Calculated properties

## FePdP (space group P4/nmm)
SevenNet-l3i5 (machine-learned potential) results
GH: 57.01 GPa
Hill-averaged Young's modulus: 157.6 GPa
single-crystal elastic constant C11: 282.0 GPa
single-crystal elastic constant C12: 163.5 GPa
single-crystal elastic constant C13: 190.0 GPa
single-crystal elastic constant C33: 397.5 GPa

## Zn₄SSeTe₂ (space group R3m)
Stillinger-Weber (force field) results
GH: 34.04 GPa
Hill-averaged Young's modulus: 90.18 GPa
single-crystal elastic constant C11: 154.3 GPa
single-crystal elastic constant C12: 73.75 GPa
single-crystal elastic constant C13: 53.01 GPa
single-crystal elastic constant C33: 116.8 GPa

## Y₆Zn₃HgIn₂ (space group I4mm)
PET-OMat-S (machine-learned potential) results
GH: 28.24 GPa
Hill-averaged Young's modulus: 72.83 GPa
maximum zone-centre vibrational frequency of the computational cell: 176.4 1/cm
Y₃Zn₂In–Y₃Hg₂In mixing energy (P4/mmm endmembers as reference): 6.042 meV atom⁻¹
Hill-averaged Poisson ratio: 0.290
polycrystalline P-wave velocity: 3.829 km/s

## CsNaZrF₆ (space group P312)
PET-MAD-S 1.6 (machine-learned potential) results
GH: 8.35 GPa
Hill-averaged Young's modulus: 22.31 GPa
Hill-averaged Poisson ratio: 0.336
polycrystalline P-wave velocity: 3.236 km/s
transverse acoustic velocity vT in polycrystalline form: 1.609 km/s
θD from the mean sound velocity: 195.9 K

## HfPt₂S₅Se (space group P3m1)
rVV10 results
GH: 29.00 GPa
Hill-averaged Young's modulus: 71.99 GPa
single-crystal elastic constant C11: 157.5 GPa
single-crystal elastic constant C12: 42.44 GPa
single-crystal elastic constant C13: 20.74 GPa
single-crystal elastic constant C33: 37.99 GPa

## Sc₄Pd₃PtBi₄ (space group P4̄3m)
r²SCAN results
GH: 42.28 GPa
Hill-averaged Young's modulus: 111.0 GPa
single-crystal elastic constant C11: 145.3 GPa
single-crystal elastic constant C12: 75.30 GPa
single-crystal elastic constant C44: 47.96 GPa
Hill-averaged Poisson ratio: 0.312

## CsPdH3 (space group P63/mmc)
MACE-MPA-0 (machine-learned potential) results
GH: 10.45 GPa
Hill-averaged Young's modulus: 27.92 GPa
single-crystal elastic constant C11: 37.89 GPa
single-crystal elastic constant C12: 18.48 GPa
single-crystal elastic constant C13: 7.03 GPa
single-crystal elastic constant C33: 141.4 GPa

## Ti₃Ta₂NbMo₃Al₃ (space group Cmm2)
PET-OMAD-S (machine-learned potential) results
GH: 71.93 GPa
Hill-averaged Young's modulus: 187.2 GPa
maximum zone-centre vibrational frequency of the computational cell: 322.4 1/cm
TiNbMoAl–TiTaMoAl mixing energy (P4mm endmembers as reference): 0.326 meV atom⁻¹
Hill-averaged Poisson ratio: 0.301
polycrystalline P-wave velocity: 5.509 km/s

## LaY₄Si₂O₁₂ (space group C2/m)
SevenNet-0 (machine-learned potential) results
GH: 64.69 GPa
Hill-averaged Young's modulus: 170.3 GPa
maximum zone-centre vibrational frequency of the computational cell: 679.4 1/cm
Hill-averaged Poisson ratio: 0.316
polycrystalline P-wave velocity: 6.922 km/s
transverse acoustic velocity vT in polycrystalline form: 3.589 km/s

## MgLu₂SnO₆ (space group R3̄)
LDA results
GH: 68.87 GPa
Hill-averaged Young's modulus: 175.1 GPa
single-crystal elastic constant C11: 262.7 GPa
single-crystal elastic constant C12: 116.2 GPa
single-crystal elastic constant C13: 64.57 GPa

## Y₃AgAl₃Si₂ (space group P6̄2m)
HSE06 results
GH: 59.00 GPa
Hill-averaged Young's modulus: 145.1 GPa
single-crystal elastic constant C11: 147.5 GPa
single-crystal elastic constant C12: 59.80 GPa
single-crystal elastic constant C13: 55.01 GPa
single-crystal elastic constant C33: 172.4 GPa

## Hf₂Sn₂O (space group P4/mmm)
MACE-MPA-0 (machine-learned potential) results
GH: 34.53 GPa
Hill-averaged Young's modulus: 92.97 GPa
single-crystal elastic constant C11: 113.9 GPa
single-crystal elastic constant C12: 70.44 GPa
single-crystal elastic constant C13: 84.24 GPa
single-crystal elastic constant C33: 280.1 GPa

## KCdI₂Br (space group P4/mmm)
PET-MAD-S 1.6 (machine-learned potential) results
GH: 10.92 GPa
Hill-averaged Young's modulus: 28.31 GPa
single-crystal elastic constant C11: 40.46 GPa
single-crystal elastic constant C12: 14.12 GPa
single-crystal elastic constant C13: 13.46 GPa
single-crystal elastic constant C33: 45.70 GPa

## MgGeSe₃ (space group R3̄)
MACE-MPA-0 (machine-learned potential) results
GH: 12.89 GPa
Hill-averaged Young's modulus: 35.66 GPa
single-crystal elastic constant C11: 78.60 GPa
single-crystal elastic constant C12: 52.17 GPa
single-crystal elastic constant C13: 33.96 GPa
single-crystal elastic constant C33: 67.70 GPa

## HgZn₄Se₃Te₂ (space group R3m)
Stillinger-Weber (force field) results
GH: 25.39 GPa
Hill-averaged Young's modulus: 67.71 GPa
single-crystal elastic constant C11: 115.1 GPa
single-crystal elastic constant C12: 55.80 GPa
single-crystal elastic constant C13: 44.62 GPa
single-crystal elastic constant C33: 94.40 GPa

## Co₅IrNi₃ (space group P31m)
PET-OMat-S (machine-learned potential) results
GH: 98.77 GPa
Hill-averaged Young's modulus: 246.2 GPa
maximum zone-centre vibrational frequency of the computational cell: 265.2 1/cm
Ir₂Ni–Co₂Ni mixing energy (P3̄m1 endmembers as reference): 9.227 meV atom⁻¹
Hill-averaged Poisson ratio: 0.246
polycrystalline P-wave velocity: 5.208 km/s